DFT results

crystal, symmetry, system, method, remark, result
CaLaFeTiO6, Pc, -, r²SCAN, -, magnetic moment 0.00 μB/atom
YZr4N4, I4/m, (310) surface, r²SCAN, "on (310), next to Zr", barrier to splitting adsorbed H2 in r2SCAN 0.24 eV; barrier to splitting gaseous H2 in r2SCAN 0.05 eV; transition-state energy for splitting H2 in r2SCAN 0.05 eV
Cu3Zr4, #139, (110)-oriented surface, r²SCAN, -, surface energy 1.73 J/m2
Nb3Sc2Si3, #63, (110)-oriented surface, r²SCAN, -, surface energy 2.03 J/m2